DFT results

a-InGaZnO₄ (cooling rate 3 K/ps), O atom (bonded to 2 Ga and 1 Zn; 3.15 Å from the defect) at an O vacancy (charge +2; the missing O was bonded to 1 In, 1 Ga and 1 Zn; nearest metals Zn at 2.3 Å, Zn at 2.8 Å, Ga at 3.0 Å, Ga at 3.0 Å and In at 3.2 Å) / HSE06 on r2SCAN geometries (remark: such values missed their lab check; a learned potential made the glass) / ¹⁷O quadrupole coupling constant (C_Q) -4.94 MHz